DFT results

Zr5Te6 [P-3m1], Hf substituting for Zr (site 4 of 4), 1 in 15 / rev-vdW-DF2 / density of states within about 0.4 eV of the Fermi level: 0.615 states/eV per atom
Y2Rh3Cu [R-3m] / PBEsol / density of states within about 0.4 eV of the Fermi level: 0.740 states/eV per atom